{"formula": "rhombohedral lanthanum aluminum oxide", "case": "Mo interstitial", "xc": "r2SCAN meta-GGA", "remark": "the spin is unsure; a lower state may be missing; the guest may have taken a host atom's site", "number of unpaired spins in charge state +6": 0.0, "number of unpaired spins in charge state +5": 1, "number of unpaired spins in charge state +4": 2, "m_loc(Mo), q = +5, PAW-sphere projection [μB]": 0.78, "m_loc(Mo), q = +4, PAW-sphere projection [μB]": 1.54}
{"formula": "luzonite-type Ga3AlAs4", "case": "Au substituting for Al, ordered alloy", "xc": "r2SCAN meta-GGA", "remark": "the spin is unsure", "number of unpaired spins in charge state -1": 1, "number of unpaired spins in charge state -2": 0.0, "m_loc(Au), q = -1, PAW-sphere projection [μB]": 0.18}
{"formula": "Ge4SeS3", "sg": "P-1, No. 2", "case": "Pt substituting for Ge, at the 2i position of the ordered alloy, a site surrounded by 2 S and 1 Se atoms at 2.48 Å on average", "xc": "r2SCAN+rVV10", "remark": "the spin is unsure", "number of unpaired spins in charge state +1": 1, "number of unpaired spins in charge state 0": 0.0, "number of unpaired spins in charge state -2": 0.0, "number of unpaired spins in charge state -4": 0.0, "m_loc(Pt), q = +1, PAW-sphere projection [μB]": 0.27}
{"formula": "HZO (HfZrO4)", "sg": "P-1, No. 2", "case": "Mn substituting for Zr, ordered alloy", "xc": "r2SCAN meta-GGA", "number of unpaired spins in charge state +1": 2, "number of unpaired spins in charge state 0": 3, "number of unpaired spins in charge state -1": 4, "number of unpaired spins in charge state -2": 5, "m_loc(Mn), q = +1, PAW-sphere projection [μB]": 2.89, "m_loc(Mn), q = 0, PAW-sphere projection [μB]": 2.95}